First-principles data

Crystal & Symmetry & Functional & Shear modulus μ [GPa] & Young's modulus of elasticity [GPa] \\
\hline
trigonal PbHf$_6$Ta$_2$Sb$_4$S$_{24}$ & P-31m, #162 & r²SCAN & 16 & 40 \\